When tetragonal TaNb9 [P4/mmm] is calculated with r²SCAN, the NN Nb–Nb separation is 2.85 Å and the minimum tantalum–niobium bond distance d_min is 2.87 Å.

When Eu2CuS3 [Pnma] is calculated with r²SCAN, the minimum copper–sulfur bond distance d_min is 2.30 Å and the minimum europium–sulfur bond distance d_min is 2.86 Å.

When triclinic BaYCo2O5 [P1] is calculated with r2SCAN+U, the minimum cobalt–oxygen bond distance d_min is 1.78 Å, the minimum yttrium–oxygen bond distance d_min is 2.38 Å and the minimum barium–oxygen bond distance d_min is 2.69 Å.

We ran r²SCAN on orthorhombic SmIrIn2 [Cmcm] and found that its minimum iridium–indium bond distance d_min is 2.78 Å and its minimum samarium–iridium bond distance d_min is 2.98 Å.